DFT results

the aqueous reaction SiF3(NH2) + H2O → NH3 + SiF3(OH), undissociated molecules at 1 mol/L in pure water, no explicit solvent by LC-ωPBE-D3(BJ)/SMD//B3LYP-D4 (remark: checked against only a few measurements) -> Gibbs free energy change for the reaction at 25 °C -27.1 kJ mol⁻¹
reaction HF + [Ga(OH)3(NH2)]⁻ → NH3 + [GaF(OH)3]⁻ in aqueous solution, purely implicit solvation in pure water, undissociated molecules at 1 M by ωB97M-V/SMD//B3LYP-D4 (remark: checked against only a few measurements; the continuum hydrates HF too weakly; continuum solvation is poor at so high a charge) -> Gibbs free energy change for the reaction at 25 °C -102.2 kJ mol⁻¹, electronic energy change of the reaction -101.3 kJ mol⁻¹
H2O + Si(OH)(SiH3)2(OSiH3) → Si(OH)2(SiH3)(OSiH3) + SiH4 (in water), purely implicit solvation in pure water, undissociated molecules at 1 M by ωB97M-V/SMD//B3LYP-D4 (remark: checked against only a few measurements) -> Gibbs free energy change for the reaction at 25 °C -128.5 kJ mol⁻¹, electronic energy change of the reaction -113.0 kJ mol⁻¹
Si(CH3)3(OSiH3) + H2O2 → Si(CH3)3(OOH) + SiH3(OH) (in water), purely implicit solvation in pure water, undissociated molecules at 1 M by PBE0-D3(BJ)/SMD//B3LYP-D4 (remark: checked against only a few measurements) -> Gibbs free energy change for the reaction at 25 °C 22.4 kJ mol⁻¹
SiF3(SnH3) + H2O → SiF3(OH) + SnH4 (in water), purely implicit solvation in pure water, undissociated molecules at 1 M by ωB97M-V/C-PCM//B3LYP-D4 (remark: checked against only a few measurements) -> Gibbs free energy change for the reaction at 25 °C -105.6 kJ mol⁻¹
aqueous reaction H3PO4 + H4O6Si2 (SMILES O[Si]1(O)O[Si](O)(O)O1) → Si(OH)2(OSi(OH)3)(OP(O)(OH)2), purely implicit solvation in pure water, undissociated molecules at 1 M by DLPNO-CCSD(T)/CBS//B3LYP-D4 plus ωB97M-V/SMD solvation (remark: checked against only a few measurements) -> Gibbs free energy change for the reaction at 25 °C -82.4 kJ mol⁻¹
aqueous reaction HOOCCOOH + Zn(OH)(OSn(OH)3)(H2O)2 → Zn(OH)(OC(O)(C(O)(OH)))(H2O)2 + Sn(OH)4, purely implicit solvation in pure water, undissociated molecules at 1 M by DLPNO-CCSD(T)/CBS//B3LYP-D4 plus ωB97M-V/SMD solvation (remark: checked against only a few measurements) -> Gibbs free energy change for the reaction at 25 °C -65.9 kJ mol⁻¹
aqueous reaction H2O + [GeF6]²⁻ → HF + [GeF5(OH)]²⁻, purely implicit solvation in pure water, undissociated molecules at 1 M by ωB97M-V/SMD//B3LYP-D4 (remark: checked against only a few measurements; the continuum hydrates HF too weakly; continuum solvation is poor at so high a charge) -> Gibbs free energy change for the reaction at 25 °C 54.4 kJ mol⁻¹, electronic energy change of the reaction 63.3 kJ mol⁻¹